Simulation summary

DFT-r2SCAN predicts that La3YO6 in R-3, #148 (temperature: 300) has a lattice thermal conductivity along [001] at 300 K obtained by solving the BTE with r2SCAN force constants of 6.52 W m-1 K-1.
DFT-r2SCAN gives t-ZrO2 (temperature: 300, grain: 1) a lattice thermal conductivity along [001] at 300 K obtained by solving the BTE with r2SCAN force constants of 4.34 W m-1 K-1. As measured, it has a thermal conductivity of 2.3 W/(m K) (TZP ceramic).